crystal & system & theory & remark & (+3/+1) charge-transition level measured from the valence-band top of bixbyite In2O3 [eV] \\
\hline
W on In's site with added H near the interface of amorphous Al2O3 on bixbyite In2O3(001) & 6.6 Å into the bixbyite In2O3 from interface 1 & TASK & one site in one model; the passivant doesn't stay bonded at the defect; the same calculation in HSE06 missed its lab check & 2.37 \\